formula; space group; case; functional; remark; result
hexagonal calcium copper zinc phosphide (Ca2CuZn2P3); P6_3/mmc; -; r2SCANh; -; "calculated lowest direct bandgap 1.29 eV; mass density 4.07 g/cc; energy relative to competing phases -1 meV/atom"
Mo3Al2C; P4132; -; r2SCAN+rVV10; -; ΔEf -0.20 eV atom⁻¹
orthorhombic calcium tin oxide (Ca3Sn2O7); Cmc2_1; -; DFT-r2SCAN; -; "flatness of the Wulff construction 1.16; Wulff area fraction of the main facet family 36 %; Wulff-averaged surface energy 1.20 J/m2"
rhombohedral bismuth tin selenide (Bi2Sn3Se6); R-3m; -; DFT-r2SCAN; -; calculated Eg 0.38 eV
orthorhombic samarium cobalt germanide (Sm3Co2Ge3); Cmcm; (001) surface plane; DFT-r2SCAN; -; surface energy γ 1.09 J/m2
(011)-oriented orthorhombic WVAsP surface; Pmn2_1; -; DFT-r2SCAN; on the P side of (011), O next to V, H to P; r2SCAN final-state (FS) energy of H2O split into neighbouring adsorbates -1.39 eV
rhombohedral Bi3SbTe6; R-3m; F at an interstitial site (F_i); the study of a defect (r2SCAN+rVV10, against HSE06's band edges); -; "ΔHf of the defect at EF = E_VBM + Eg/2 in its most favorable growth limit 0.84 eV; formation energy of the interstitial with the Fermi level at midgap, referenced to the pure element -2.49 eV"
(110)-oriented triclinic Bi4Cu4W7O32Se surface; P1; -; DFT-r2SCAN; -; surface energy γ 0.49 J/m2
BeSiAsP; Cc; (22-3) surface; r2SCAN+rVV10; -; surface energy γ 1.30 J/m2
hexagonal strontium iron nitride (Sr3FeN3); P6_3/m; (10-12) surface plane; DFT-r2SCAN; -; surface energy γ 0.84 J/m2
calcite-type InBO3; R-3c; -; DFT-HSE06; -; calculated lowest direct bandgap 5.19 eV
Ta6Ga5; P63/mmc; (10-11) surface; DFT-r2SCAN; -; surface energy γ 2.14 J/m2
Th2HTe3; Pnma; -; DFT-r2SCAN; -; surface energy of the most stable facet and termination 0.35 J/m2
cubic magnesium silicide (MgSi23); Pm-3n; (211) surface plane; DFT-r2SCAN; -; surface energy γ 1.03 J/m2
(001)-oriented orthorhombic MgNa2Br2Cl2 surface; Pbam; -; r2SCAN+rVV10; -; surface energy γ 0.31 J/m2
Rh7Bi4S4; C2/m; (001) surface; BEEF-vdW, on RPBE's structures; -; BEEF-vdW adsorption energy of OOH 3.63 eV
Zn16VW7O32; C2; -; r2SCANh; -; cell volume per atom 13.1 Å3/atom
cubic cobalt gallium selenide (Co4GaSe8); F-43m; (100) surface plane; RPBE; -; RPBE adsorption energy of H 0.32 eV
2H-VSe2; P63/mmc; -; r2SCAN+rVV10; -; "sliding energy barrier 1.45 meV/Å²; sliding energy barrier (higher value if there are two interlayer gaps) 1.45 meV/Å²"
AcMg4Ga2; Cmmm; interstitial N; DFT-r2SCAN; -; "interstitial nitrogen binding energy 1.39 eV; effective volume of one added nitrogen atom -0.7 Å3; M_tot(host cell + one N atom) − M_tot(host cell) 0.00 μ_B"
SrPdCu; Pnma; (101) surface; DFT-r2SCAN; -; surface energy γ 0.63 J/m2
monoclinic Y5Ir2 intermetallic; C2/c; -; DFT-r2SCAN; -; "mass density 7.45 g/cc; energy relative to competing phases -6 meV/atom; cohesive energy per atom 5.66 eV atom⁻¹; electronic DOS g(EF) 0.92 per eV per atom"
rhombohedral magnesium zinc selenide (Mg4ZnSe5); R3m; (11-20) surface plane; the study of adsorption in HSE06+D4 (starting from r2SCAN's structures); -; CO adsorption energy (HSE06+D4) -0.56 eV
monoclinic V8Co intermetallic; C2/m; -; DFT-r2SCAN; -; cell volume per atom 12.8 Å3/atom
Fe5(PO4)4; P-1; -; DFT-r2SCAN; -; ΔEf -2.04 eV atom⁻¹
orthorhombic cesium nickel antimonide (Cs2NiSb2); Cmcm; (010) surface plane; the study of adsorption in HSE06 (starting from r2SCAN's structures); -; CO adsorption energy (HSE06) -0.14 eV
tetragonal gallium tin telluride (Ga2SnTe); I-42d; -; HSEsol; -; calculated Eg 0.71 eV
ZrMoSi; Pnma; species: O2; DFT-r2SCAN; -; "−ΔE_rxn for O2 uptake 10.00 eV per molecule; gravimetric O2 uptake in the first step 8.3 %"
HfNb2C2; Immm; -; DFT-r2SCAN; -; "surface energy of the most stable facet and termination 2.19 J/m2; work function ϕ of the energetically favoured termination of the easiest-to-form crystal face 3.85 eV"
(210)-oriented XA-type CoFe2Si surface; -; -; DFT-PBEsol; -; surface energy γ 2.93 J/m2
tetragonal silver cadmium gallium telluride (AgCdGaTe3); I-42d; -; the study of doping limits (r2SCAN+rVV10, against HSE06's band edges); -; "VBM-referenced Fermi energy at the hole-doping limit 0.20 eV; EC − EF at the n-type doping limit 0.348 eV"
hexagonal Pt3In2 intermetallic; P6_3/mmc; (10-12) surface plane; DFT-r2SCAN; -; work function 4.85 eV